1. SZn, (101̄0) thin film, about 10 Å thick, with oxygen in place of the outermost sulfur: GGA-PBE electron affinity χ 4.07 eV
2. AlN₂Sc(110) surface in P4/mmm, No. 123, 8.6 Å thin film: HSEsol electron affinity χ 1.77 eV
3. Bi₂O₄Sr, ultrathin sheet: GGA-PBE electron affinity χ 1.92 eV
4. α-LiAlO2 in R-3m, (11-20) surface, 8.4 Å film: GGA-PBE electron affinity χ 2.34 eV
5. F₂Sr, (111) thin film, about 10 Å thick, with chlorine in place of the outermost fluorine: GGA-PBE electron affinity χ 3.22 eV
6. TiO2(B) in C2/m, (001) surface, 12.7 Å film: GGA-PBEsol electron affinity χ 4.65 eV; vs experimental value: TiO2 (rutile, P42/mnm): electron affinity 3.9 eV (approximate)
7. K₄P₂Zn(112̄0) surface in R3̄m, No. 166, 11.2 Å thin film: GGA-PBE electron affinity χ 1.36 eV
8. α-cristobalite-like CO₂(001) surface, 12.7 Å thin film: B3LYP electron affinity χ 2.76 eV